| Crystal | System | Functional | Remark | Result |
|---|---|---|---|---|
| a-In–Ga–Zn–O with cation ratio In:Ga:Zn = 2:1:3 | O atom (bonded to 2 In and 1 Ga at 1.84 to 2.17 Å), melt-quench model no. 6, without defects | HSE06 on r²SCAN geometries | such values missed their lab check; a learned potential made the glass | quadrupole coupling C_Q of ¹⁷O 4.71 MHz |
| corundum (Al2O3) | pair made of substitutional silicon on the aluminum site and substitutional hafnium on the aluminum site, charge +1, spin 1/2, about C3 symmetry, nucleus: O with 1 Si at 1.68 Å and 3 Al at 1.91 to 2.10 Å, 1.68 Å from the atom with the most spin, mean of 3 alike | DD-PBE0 on HSE06 geometries | this charge is never the stable one | isotropic ¹⁷O hyperfine coupling a -28.1 MHz; axial ¹⁷O hyperfine coupling b (A∥ = a + 2b) -4.50 MHz; quadrupole coupling eQVzz/h of ¹⁷O -3.48 MHz; net spin on the atom (in its Voronoi cell) 0.025 electrons |